Computed values

formula	symmetry	theory	G-modulus [GPa]	Young's modulus [GPa]	expt.
zirconium nitride fluoride	No. 166	r2SCAN+rVV10	75.8	201	-
Ag5Sn	No. 155	r²SCAN	21	58	-
Tm2Zn17	No. 166	r²SCAN	62	153	-
half-Heusler ThRhSb	-	r²SCAN	47	125	-
sodium hydroselenide	No. 166	r2SCAN+rVV10	10.9	28	-
gamma-Be2(BO3)F	-	r2SCAN+rVV10	53.7	142	-
LiMg4Sn2	P4/mmm	PBEsol	7	19	-
HgCl2·H2O	No. 4	r2SCAN+rVV10	4	12	-
samarium orthovanadate	No. 14	r²SCAN	47.7	126	-
La2AlRhO6	No. 148	r²SCAN	77	204	-
La2ThO4Te	No. 123	r²SCAN	50.4	129	-
L10 CoNi	No. 123	r²SCAN	91	240	CoNi (fcc, Fm-3m): shear modulus 69.6 GPa, Young's modulus 183.4 GPa (tensile test)
MgF2	Pbcn	r²SCAN	53	136	MgF2 (P42/mnm): shear modulus 54.7 GPa, Young's modulus 138 GPa (298 K)
Li3TmZn5	No. 164	r²SCAN	32	80	-
WFeGe	No. 216	r²SCAN	119	305	-
rhombohedral barium metatitanate	No. 160	r²SCAN	52	135	BaTiO3 (P4mm): Young's modulus 110 GPa; BaTiO3 (tetragonal, P4mm): shear modulus 67 GPa (polycrystal, 293 K, isotropic average from single-crystal data)
Cs3BeIBr4	No. 140	r2SCAN+rVV10	7.1	18.1	-
alpha-gallium(III) fluoride	-	r²SCAN	51	109	-
LuTiN2	No. 166	r²SCAN	175.5	422	-
RbAsSe2	Cc	r2SCAN+rVV10	6.7	17.5	-
Zr3TiO8	Pc	r²SCAN	81.4	215	-
HgZrTeO6	No. 149	r²SCAN	24	66	-
RbBrCl2	No. 62	r2SCAN+rVV10	6.5	17.2	-
Ag7Sn	No. 187	r²SCAN	27	75	-